[ωB97M-V/C-PCM//B3LYP-D4 with no outer waters and a literature proton hydration energy] aqueous deprotonation reaction [Pd(HSO4)(H2O)3]⁺ → [Pd(SO4)(H2O)3] + H⁺, ligand, in any protonation state: sulfate (remark: the same calculation in ωB97M-V/SMD missed its lab check): pK_a at 25 °C = -8.1
[HISS] an O vacancy with added 2 F near the interface of amorphous ZrO2 on amorphous Al2O3, 0.1 Å into the amorphous Al2O3 from interface 1 (remark: one site in one model; a metastable level in HSE06; includes a wider rearrangement of the stack; its depth differs with its charge; the same calculation in HSE06 missed its lab check): thermodynamic transition level ε(+1/0) relative to the valence band maximum of amorphous ZrO2 = 1.17 eV
[HSE06] hexagonal GaN, defect pair of a Mn-on-Ga substitution and a F-on-N substitution (MnGa–FN), charge +1, spin 5/2, about Cs symmetry, nucleus: Ga with 4 N at 1.92 to 1.96 Å, 3.08 Å from the atom with the most spin, mean of 2 alike: local spin population from Voronoi analysis = 0.008 electrons, PAW-sphere s spin population of the atom = 0.002 electrons, p-projected spin magnetization within the atom's PAW sphere = 0.002 electrons, d-projected spin magnetization within the atom's PAW sphere = 0.002 electrons
[HSE06 on r2SCAN geometries] amorphous GaZnO_x (Ga/Zn = 1/5), H atom (neighbours Zn at 1.54 Å (which has 3 O), Zn at 2.02 Å (4 O); nearest O at 2.48 and 2.58 Å) at interstitial H (charge -1; as H on metal; nearest metals Zn at 1.5 Å, Zn at 2.0 Å, Zn at 2.7 Å, Zn at 2.8 Å and Zn at 3.0 Å) (remark: such values missed their lab check, which had only other elements; a learned potential made the glass; usually not the lowest form at this charge): C_Q (e²qQ/h) of ²H = 0.082 MHz, EFG asymmetry parameter η = 0.02
[r²SCAN] amorphous InGaZnO_x (In/Ga/Zn molar ratio 1/4/1), In atom (bonded to 4 O; 3.24 Å from the defect) at an O vacancy holding two H (charge 0; as two H on metals; the missing O was bonded to 3 Ga; nearest metals Ga at 2.1 Å, Ga at 2.3 Å, Ga at 2.9 Å, Zn at 3.0 Å and Ga at 3.2 Å) (remark: not checked against measurements; a learned potential made the glass; includes a lasting rearrangement of the glass; with the core hole its sign may differ): initial-state indium 1s core-electron binding energy minus its mean value in the film without defects = 0.30 eV, In 1s binding energy shift in the initial-state approximation, relative to the same atom without the defect = -0.07 eV
[PBE0-D3(BJ)/SMD//B3LYP-D4] SiH3-SiH3 as a silicon cluster model, Si-Si bond oxidized by HO2⁻(aq), 2 extra explicit H2O, [etchant] = 1 M, multistep oxidation, not the lowest path found (remark: this method missed its lab check): free energy of activation ΔG_act (25 °C, max. rise from reactants or any prior minimum) = 51.4 kJ mol⁻¹
[r2SCAN on HSE06 geometries] diamond cubic Si, defect pair of a H interstitial defect and substitutional Se (H_i–Se_Si), spin-1/2 defect with charge 0 in a roughly C_3v configuration (remark: the cell is far too small for this state): total hydrogen spin population = 0.00 electrons, total selenium spin population = 0.04 electrons, total silicon spin population = 0.96 electrons
[r2SCAN+rVV10] glassy Al2SiO5, reaction Al-O + NH3 → Al-NH2 + H-O of one molecule with one Al-O bond, at one 1.72 Å bond picked for a low transition state and for a low product, with the attacked Al bonded to 4 O, and the leaving O to 2 Al at an angle of 169° to the bond, at the transition state (remark: a learned potential made the glass; other bonds change too; the attacked bond doesn't fully break): Bader charge on the attacked Al atom = 2.51 e, Bader charge on the leaving O atom = -1.52 e, AIM charge on the nitrogen atom from the reactant molecule = -1.58 e, q_Bader(transferred H) = 0.62 e
[DD-PBE0 on HSE06 geometries] HfZrO4 (space group Pc, no. 7), defect pair of a Si-on-Hf substitution and a C-on-O substitution (SiHf–CO), polar orthorhombic phase, Hf and Zr in alternate (001) planes, charge -1, spin 1/2, on the O site with 2 Hf and 2 Zr at a mean 2.19 Å, about C1 symmetry, nucleus: Zr with 6 O at 2.04 to 2.28 Å and 1 C at 2.33 Å, 2.33 Å from the atom with the most spin (remark: this charge is never the stable one): quadrupolar coupling constant of ⁹¹Zr = -16.8 MHz, local spin population from Voronoi analysis = 0.055 electrons
[r2SCAN ΔSCF] amorphous InGaZnO_x (In/Ga/Zn molar ratio 2/1/3), metal atom (of those within 4 Å) whose 1s level changes most at an O vacancy (charge +2) (remark: not checked against measurements; a learned potential made the glass; without the cell's charged background, about 0.2 eV higher per unit of positive charge; some sites include a lasting rearrangement of the glass): average In 3d binding energy shift for 13 sites occupied by In, with respect to the In average in the defect-free film = 0.35 eV, minimum In 3d core-level binding-energy shift over 13 In sites (relative to the In mean in the defect-free film) = -0.10 eV, XPS binding-energy shift of In 3d from the indium average in the defect-free film (highest value among 13 sites where the probed atom is In) = 1.20 eV, avg. ΔBE(In 3d) (3 sites bonded to 4 O, vs. mean In BE of the defect-free film) = 0.32 eV, avg. ΔBE(In 3d) (8 sites bonded to 5 O, vs. mean In BE of the defect-free film) = 0.22 eV, average Zn 2p binding energy shift for 17 sites occupied by Zn, with respect to the Zn average in the defect-free film = 0.39 eV
[RPBE on rescaled r2SCAN geometries] IrO2 (space group P42/mnm, no. 136), Cl hopping between interstitial positions, in its equilibrium configuration Cl kicks out a host O atom and occupies its site (remark: not checked against measurements; an unconverged hop may be higher; a lower path may have been missed; reaching this path from the most stable site may cost more): migration barrier for 3D diffusion without ZPE correction = 1.07 eV, ZPE-corrected 3D migration barrier (ZPE from r2SCAN) = 1.06 eV
[HSE06] near-interfacial V_O defect with one H atom added, a-HfO2 on a-InGaZnO4, within non-crystalline InGaZnO4, 0.8 Å from interface no. 1 (remark: one site in one model; one charge is only metastable; the passivant doesn't stay bonded at the defect; includes a wider rearrangement of the stack; this method missed its lab check): thermodynamic transition level ε(+3/+2) relative to the valence band maximum of amorphous InGaZnO4 = 5.26 eV